Calculated properties

RPBE on r2SCAN geometries gives Sc diffusion by exchange with a vacancy in hafnium carbide HfC (space group Fm-3m, cubic) (Hf sublattice, paired with V_Hf, rich limits at the elemental references or the onset of spontaneous vacancy formation, other compounds not considered) (remark: the same calculation in r2SCAN missed its lab check; a lower path may be missing; diffusion in real samples may be far faster) an activation energy for diffusion including vacancy formation in the hafnium-rich limit of 12.13 eV and an activation energy for diffusion including vacancy formation in the carbon-rich limit of 11.01 eV. RPBE on r2SCAN geometries gives Bi diffusion by exchange with a vacancy in tantalum carbide TaC (space group Fm-3m, cubic) (C sublattice, paired with V_C, rich limits at the elemental references or the onset of spontaneous vacancy formation, other compounds not considered) (remark: the same calculation in r2SCAN missed its lab check; may not be converged with the cell's size; diffusion in real samples may be far faster) an activation energy for diffusion including vacancy formation in the tantalum-rich limit of 3.22 eV and an activation energy for diffusion including vacancy formation in the carbon-rich limit of 3.64 eV. PBEsol on r2SCAN geometries predicts that Ca diffusion by exchange with a vacancy in Ti3SiC2 (space group P63/mmc, hexagonal) (substitutional on the Si site, paired with V_Si) (remark: the same calculation in r2SCAN missed its lab check; diffusion in real samples may be far faster) has an E_a for diffusion, equilibrium c_v, vs. bulk Si of 3.54 eV. RPBE on r2SCAN geometries gives Zr migration by the vacancy mechanism in MoP (space group P-6m2) (on Mo's site, paired with a vacancy of Mo, rich limits set by the pure elements or spontaneous vacancies, ignoring other compounds) (remark: the same calculation in r2SCAN missed its lab check; a structure wasn't relaxed in its final electronic state; diffusion in real samples may be far faster) an activation energy for diffusion including vacancy formation in the molybdenum-rich limit of 5.88 eV and an activation energy for diffusion including vacancy formation in the phosphorus-rich limit of 4.63 eV. optB86b-vdW on r2SCAN geometries gives Mg migration by the vacancy mechanism in Ni2Al3 (space group P-3m1) (starting from Mg on Ni's site and a vacancy of Ni, whose lowest pair has Mg moved to Al's site, rich limits set by the pure elements or spontaneous vacancies, ignoring other compounds) (remark: the same calculation in r2SCAN missed its lab check; an upper bound; diffusion in real samples may be far faster) an activation energy for diffusion including vacancy formation in the nickel-rich limit of 3.75 eV and an activation energy for diffusion including vacancy formation in the aluminum-rich limit of 2.21 eV. RPBE on r2SCAN geometries predicts that Bi migration by the vacancy mechanism in Mo2C (space group Pbcn) (on Mo's site, paired with a vacancy of Mo, axes a < c < b, rich limits set by the pure elements or spontaneous vacancies, ignoring other compounds) (remark: the same calculation in r2SCAN missed its lab check; diffusion in real samples may be far faster) has an activation energy for diffusion including vacancy formation in the molybdenum-rich limit of 4.44 eV and an activation energy for diffusion including vacancy formation in the carbon-rich limit of 4.16 eV. r2SCAN predicts that In diffusion by exchange with a vacancy in Nb-Al compound NbAl3 (space group I4/mmm, tetragonal) (Al sublattice, paired with V_Al, rich limits at the elemental references or the onset of spontaneous vacancy formation, other compounds not considered) (remark: this method missed its lab check; diffusion in real samples may be far faster) has an activation energy for diffusion including vacancy formation in the niobium-rich limit of 2.66 eV and an activation energy for diffusion including vacancy formation in the aluminum-rich limit of 3.30 eV. r2SCAN predicts that Ca diffusion by exchange with a vacancy in W (space group Im-3m, cubic) (substitutional on the W site, paired with V_W) (remark: this method missed its lab check on differences between solutes) has an intrinsic diffusion activation energy (equilibrium vacancies) of 5.05 eV and an E_a for diffusion at constant c_v of 1.44 eV. RPBE on r2SCAN geometries predicts that Li migration by the vacancy mechanism in OsAl (space group Pm-3m) (on Al's site, paired with a vacancy of Al, rich limits set by the pure elements or spontaneous vacancies, ignoring other compounds) (remark: the same calculation in r2SCAN missed its lab check; a lower, disordered structure isn't counted; a lower path may be missing; diffusion in real samples may be far faster) has an activation energy for diffusion including vacancy formation in the osmium-rich limit of 4.88 eV and an activation energy for diffusion including vacancy formation in the aluminum-rich limit of 5.60 eV. RPBE on r2SCAN geometries gives Li diffusion by exchange with a vacancy in ruthenium silicide RuSi (space group Pm-3m, cubic) (Ru sublattice, paired with V_Ru, rich limits at the elemental references or the onset of spontaneous vacancy formation, other compounds not considered) (remark: the same calculation in r2SCAN missed its lab check; an upper bound; sensitive to the numerical settings; diffusion in real samples may be far faster) an activation energy for diffusion including vacancy formation in the ruthenium-rich limit of 4.46 eV and an activation energy for diffusion including vacancy formation in the silicon-rich limit of 3.99 eV. optB86b-vdW on r2SCAN geometries gives Fe migration by the vacancy mechanism in TiSi (space group Pnma) (on Ti's site, paired with a vacancy of Ti, axes b < c < a, rich limits set by the pure elements or spontaneous vacancies, ignoring other compounds) (remark: the same calculation in r2SCAN missed its lab check; diffusion in real samples may be far faster) an activation energy for diffusion including vacancy formation in the titanium-rich limit of 6.05 eV and an activation energy for diffusion including vacancy formation in the silicon-rich limit of 4.51 eV. optB86b-vdW on r2SCAN geometries predicts that Y migration by the vacancy mechanism in RhAl (space group Pm-3m) (on Al's site, paired with a vacancy of Al, rich limits set by the pure elements or spontaneous vacancies, ignoring other compounds) (remark: the same calculation in r2SCAN missed its lab check; an upper bound; diffusion in real samples may be far faster) has an activation energy for diffusion including vacancy formation in the rhodium-rich limit of 1.74 eV and an activation energy for diffusion including vacancy formation in the aluminum-rich limit of 3.47 eV. RPBE on r2SCAN geometries gives Be diffusion by exchange with a vacancy in niobium nitride Nb2N (space group P-31m, trigonal) (Nb sublattice, paired with V_Nb, rich limits at the elemental references or the onset of spontaneous vacancy formation, other compounds not considered) (remark: the same calculation in r2SCAN missed its lab check; diffusion in real samples may be far faster) an activation energy for diffusion including vacancy formation in the niobium-rich limit of 4.86 eV and an activation energy for diffusion including vacancy formation in the nitrogen-rich limit of 3.65 eV. PBEsol on r2SCAN geometries gives Na diffusion by exchange with a vacancy in Al (space group Fm-3m, cubic) (substitutional on the Al site, paired with V_Al) (remark: the same calculation in r2SCAN missed its lab check on differences between solutes) an intrinsic diffusion activation energy (equilibrium vacancies) of 1.22 eV and an E_a for diffusion at constant c_v of 0.52 eV. RPBE on r2SCAN geometries gives Fe diffusion by exchange with a vacancy in Ru-Al compound Ru2Al3 (space group I4/mmm, tetragonal) (Ru sublattice, paired with V_Ru, rich limits at the elemental references or the onset of spontaneous vacancy formation, other compounds not considered) (remark: the same calculation in r2SCAN missed its lab check; an upper bound; diffusion in real samples may be far faster) an activation energy for diffusion including vacancy formation in the ruthenium-rich limit of 5.10 eV and an activation energy for diffusion including vacancy formation in the aluminum-rich limit of 3.42 eV. RPBE on r2SCAN geometries gives vanadium diffusion by exchange with a vacancy in iridium oxide IrO2 (space group P42/mnm, tetragonal) (Ir sublattice, paired with V_Ir, rich limits at the elemental references or the onset of spontaneous vacancy formation, other compounds not considered) (remark: the same calculation in r2SCAN missed its lab check; diffusion in real samples may be far faster) an activation energy for diffusion including vacancy formation in the iridium-rich limit of 5.69 eV and an activation energy for diffusion including vacancy formation in the oxygen-rich limit of 3.86 eV.